{"compound": "wurtzite GaN", "space_group": "P63mc", "system": "Sr on Ga's site, charge 0, spin 1/2, about Cs symmetry, nucleus: Ga with 4 N at 1.93 to 1.95 Å, 3.29 Å from the atom with the most spin", "method": "hybrid DFT (HSE06)", "remark": "the isotropic part lacks core polarization", "isotropic ⁶⁹Ga hyperfine coupling a [MHz]": -7.05, "axial ⁶⁹Ga hyperfine coupling b (A∥ = a + 2b) [MHz]": 0.56}